First-principles data

La$_3$BeVS$_7$ [P6$_3$, No. 173]; DFT-r2SCAN; band center ε_3p − E$_{VBM}$ of occupied S states: -2.43 eV